We ran LDA on monoclinic Ag10InSn (C2/m, no. 12) (-3% isotropic strain within the (001) plane) (remark: doubtful) and found that its density of electronic states g(E) within roughly 0.4 eV on either side of the Fermi level is 0.309 states/eV per atom.

We ran HSE06 on orthorhombic V2MoAl (Immm, no. 71) (remark: doubtful: it relaxed to a cell whose proportions differ from the given one's by over 8%) and found that its density of electronic states g(E) within roughly 0.4 eV on either side of the Fermi level is 0.712 states/eV per atom.

When trigonal HfZr3STe7 (P3m1, no. 156) is calculated with r2SCAN+rVV10, the density of electronic states g(E) within roughly 0.4 eV on either side of the Fermi level is 0.256 states/eV per atom.

When monoclinic Nb2VMo (C2, no. 5) is calculated with HSE06, the density of electronic states g(E) within roughly 0.4 eV on either side of the Fermi level is 0.794 states/eV per atom and the energy of mixing ΔE_mix (reference states: V3Mo and Nb3Mo, both in space group Immm) is 33.66 meV atom⁻¹.

When triclinic Ta10NiIr (P-1, no. 2) is calculated with r²SCAN, the density of electronic states g(E) within roughly 0.4 eV on either side of the Fermi level is 0.719 states/eV per atom and the highest phonon frequency at q = 0 for the cell used in the calculation is 195.2 cm⁻¹.

We ran HSE06 on Sr4BiMoH4 (Cmmm) and found that its density of electronic states g(E) within roughly 0.4 eV on either side of the Fermi level is 0.143 states/eV per atom, its spin polarisation of the electronic states near the Fermi level is 31.03 %, its VRH shear modulus G is 15.33 GPa, its Young's modulus E in the Hill approximation is 39.68 GPa, its highest phonon frequency at q = 0 for the cell used in the calculation is 984.3 cm⁻¹ and its maximum atom-resolved spin moment is 4.466 Bohr magnetons.

When cubic Sc3ZnO (Pm-3m, no. 221) is calculated with AM05, the density of electronic states g(E) within roughly 0.4 eV on either side of the Fermi level is 0.475 states/eV per atom.

When orthorhombic Ca3YLu2Ir6 (Cmmm, no. 65) is calculated with PBEsol, the density of electronic states g(E) within roughly 0.4 eV on either side of the Fermi level is 0.409 states/eV per atom, the VRH shear modulus G is 50.79 GPa, the Young's modulus E in the Hill approximation is 132.9 GPa, the polycrystalline Poisson's ratio ν (Hill average) is 0.308, the longitudinal wave velocity of the polycrystalline aggregate is 3.810 km/s and the S-wave velocity of the polycrystalline material is 2.005 km/s.

We ran BLYP on tetragonal ZnAl4Si (I41/amd, no. 141) and found that its density of electronic states g(E) within roughly 0.4 eV on either side of the Fermi level is 0.378 states/eV per atom.

We ran PBEsol on monoclinic BaSrAu (P2/m, no. 10) and found that its density of electronic states g(E) within roughly 0.4 eV on either side of the Fermi level is 0.813 states/eV per atom and its highest phonon frequency at q = 0 for the cell used in the calculation is 109.6 cm⁻¹.

We ran r2SCAN+D3(BJ) on tetragonal ordered Nb2Te0.25S0.75 (I4mm, no. 107) and found that its density of electronic states g(E) within roughly 0.4 eV on either side of the Fermi level is 0.580 states/eV per atom, its highest phonon frequency at q = 0 for the cell used in the calculation is 329.4 cm⁻¹ and its energy of mixing ΔE_mix (reference states: Nb2Te and Nb2S, both in space group P4/nmm) is 10.31 meV atom⁻¹.

When trigonal Hg2Sn4Se5Te (P3m1, no. 156) is calculated with rev-vdW-DF2, the density of electronic states g(E) within roughly 0.4 eV on either side of the Fermi level is 0.377 states/eV per atom.

We ran PBEsol on monoclinic HfTaPt10 (C2/m, no. 12) (-2% isotropic strain within the (001) plane) and found that its density of electronic states g(E) within roughly 0.4 eV on either side of the Fermi level is 0.727 states/eV per atom and its average in-plane stress (tensile positive) is -7.078 GPa.

When Sc9NiPd2 (Immm) is calculated with PBEsol, the density of electronic states g(E) within roughly 0.4 eV on either side of the Fermi level is 1.057 states/eV per atom, the VRH shear modulus G is 41.88 GPa, the Young's modulus E in the Hill approximation is 105.5 GPa, the highest phonon frequency at q = 0 for the cell used in the calculation is 247.3 cm⁻¹, the energy of mixing ΔE_mix (reference states: Sc3Ni and Sc3Pd, both in space group Immm) is 4.265 meV atom⁻¹ and the polycrystalline Poisson's ratio ν (Hill average) is 0.259.

When trigonal Zr2SnPtTe8 (P3m1, no. 156) is calculated with r2SCAN+rVV10, the density of electronic states g(E) within roughly 0.4 eV on either side of the Fermi level is 0.298 states/eV per atom.

When tetragonal Nb4Ni4SiGe3 (I4mm, no. 107) (-0.75% uniaxial deformation along [110]) is calculated with r2SCAN+SOC, the density of electronic states g(E) within roughly 0.4 eV on either side of the Fermi level is 0.689 states/eV per atom, the elastic strain energy is 0.428 meV atom⁻¹ and the σ (uniaxial, tension positive) is -1.350 GPa.